First-principles data

Within DFT-r2SCAN, monoclinic Sr$_2$ZnRuO$_6$ [No. 12] (remark: has imaginary modes) is found to have a minimum phonon frequency (negative if imaginary) of -44 cm⁻¹.
AuCrS4 [P2/m] (T/K = 300) was studied in DFT-r2SCAN, where its κ$_{lat}$ (a axis) equals 10 W m-1 K-1, its b-direction phonon thermal conductivity k$_{ph}$ equals 46 W m-1 K-1 and its κ$_L$ along c equals 13 W m-1 K-1.
Within DFT-r2SCAN, perovskite BaHfS$_3$ (at 300 kelvin) is found to have a lattice contribution to the thermal conductivity along a within one grain of size 100 nm of 1.5 W m-1 K-1, a lattice thermal conductivity along the b axis within a single 100 nm grain of 1.5 W m-1 K-1 and a lattice thermal conductivity along the c axis within a single 100 nm grain of 1.4 W m-1 K-1.
Within DFT-r2SCAN, trigonal Ag$_3$O [No. 162] is found to have a relative increase in electrical resistivity with temperature at 300 K of 0.38 % per K, a resistivity ρ at T = 77 K of 8.4 uOhm cm, a ρ$_{wire}$ (8 nm, 300 K, best of three axes) of 110 uOhm cm, a current-weighted carrier mean free path ℓ (300 K) of 14 nm, a Drude lifetime τ$_D$ at T = 300 K of 28 fs and a κ$_e$ (Wiedemann–Franz, 300 K) of 13 W m-1 K-1.
Electrons in monoclinic Ba$_2$Ta$_6$O$_{15}$(TeO$_3$)$_2$ [No. 12] was studied in r2SCAN + SOC, where its 600 K Seebeck coefficient when doped to 1e+18 carriers per cubic centimeter equals -701 μV/K, its 600 K Seebeck coefficient when doped to 1e+19 carriers per cubic centimeter equals -504 μV/K, its 600 K Seebeck coefficient when doped to 1e+20 carriers per cubic centimeter equals -312 μV/K and its 600 K Seebeck coefficient when doped to 1e+21 carriers per cubic centimeter equals -139 μV/K.
K2NaInP2 [Ibam] was studied in r2SCAN+rVV10, where its highest phonon frequency ω$_{max}$ equals 293 cm⁻¹, its frequency of the uppermost LO branch as q → 0 equals 293 cm⁻¹, its average phonon wavenumber equals 155 cm⁻¹, its Debye temperature θ$_D$ from the average phonon frequency equals 297 K, its max. phononic bandgap width equals 7 cm⁻¹ and its vibrational zero-point energy equals 28.8 meV atom⁻¹.
Within r2SCAN + SOC, hexagonal HoMgIn [No. 189] (remark: The undoped crystal's own electrons and holes change the coefficient by 10 μV/K or more up to 10²⁰ per cm³ at 300 K, up to 10²¹ at 600 K and up to 10²¹ at 900 K, and the second set's often at heavier doping and lower temperature too. Those values, of which some even have their sign reversed, hang on the overlap, and on giving electrons and holes the same relaxation time. r2SCAN can close a real gap. In the DFT code and without spin-orbit coupling, HSE06 gives these bands no gap) is found to have an intrinsic Seebeck coefficient at 300 K with DOS scattering of 4 μV/K, an intrinsic Seebeck coefficient at 600 K with DOS scattering of 7 μV/K and an intrinsic Seebeck coefficient at 900 K with DOS scattering of 6 μV/K.
tetragonal Cu$_3$Si [No. 139] was studied in DFT-r2SCAN, where its average on-site harmonic force constant for copper equals 111 N/m and its average on-site harmonic force constant for silicon equals 110 N/m.
Within r2SCAN+U, orthorhombic MgFe$_2$O$_5$ [No. 63] (at 300 kelvin) is found to have a frequency at which the normalised accumulated lattice thermal conductivity reaches 50% of 80 cm⁻¹ and a frequency at which the normalised accumulated lattice thermal conductivity reaches 90% of 237 cm⁻¹.
Ag2CdSiSe2S2 [C2] was studied in DFT-r2SCAN, where its average vibrational frequency of the silver atoms equals 69 cm⁻¹, its average vibrational frequency of the cadmium atoms equals 91 cm⁻¹, its average vibrational frequency of the silicon atoms equals 364 cm⁻¹, its average vibrational frequency of the selenium atoms equals 149 cm⁻¹ and its average vibrational frequency of the sulfur atoms equals 258 cm⁻¹.
Within DFT-r2SCAN, L21 Rh$_2$CuSn is found to have an average vibrational frequency of the rhodium atoms of 151 cm⁻¹, an average vibrational frequency of the copper atoms of 167 cm⁻¹ and an average vibrational frequency of the tin atoms of 161 cm⁻¹.
Within DFT-r2SCAN, rock-salt ScAs [Fm-3m] is found to have an Eliashberg coupling constant λ of 0.10, a Σλ_ν/λ for the three lowest phonon branches (ν = 1–3) of 25 %, a critical temperature for superconductivity of 0.00 K, a superconducting Tc from anisotropic theory of 0.00 K, an electronic heat capacity coefficient renormalised by electron-phonon coupling of 0.55 mJ/(K² mol of formula units) and a N(E$_F$) for both spins of 0.11 per eV per atom.
Within HSE06 + SOC, holes in monoclinic Al$_2$Se$_3$ [No. 9] is found to have a 600 K Seebeck coefficient when doped to 1e+18 carriers per cubic centimeter of 689 μV/K, a 600 K Seebeck coefficient when doped to 1e+19 carriers per cubic centimeter of 491 μV/K, a 600 K Seebeck coefficient when doped to 1e+20 carriers per cubic centimeter of 295 μV/K and a 600 K Seebeck coefficient when doped to 1e+21 carriers per cubic centimeter of 113 μV/K.
Ba2CaB6O12 [R-3] (at 300 K) was studied in DFT-r2SCAN, where its lattice contribution to the thermal conductivity along a within one grain of size 100 nm equals 1.8 W m-1 K-1, its lattice thermal conductivity along the b axis within a single 100 nm grain equals 1.8 W m-1 K-1 and its lattice thermal conductivity along the c axis within a single 100 nm grain equals 1.2 W m-1 K-1.
Holes in rhombohedral BaGeF$_6$ [No. 166] was studied in HSE06 + SOC, where its 600 K Seebeck coefficient when doped to 1e+18 carriers per cubic centimeter equals 746 μV/K, its 600 K Seebeck coefficient when doped to 1e+19 carriers per cubic centimeter equals 548 μV/K, its 600 K Seebeck coefficient when doped to 1e+20 carriers per cubic centimeter equals 351 μV/K and its 600 K Seebeck coefficient when doped to 1e+21 carriers per cubic centimeter equals 164 μV/K.
Within DFT-r2SCAN, orthorhombic Nd$_4$O$_4$Se$_3$ [No. 38] is found to have a frequency of the strongest Raman-active phonon of 215 cm⁻¹, a percent of the area under the Raman spectrum due to the strongest band of 76, a scattering efficiency of the strongest Raman line of 160000 ×10⁻⁹ per cm per sr, a Raman scattering efficiency integrated over the whole spectrum of 220000 ×10⁻⁹ per cm per sr and a directionally averaged high-frequency permittivity of 7.30.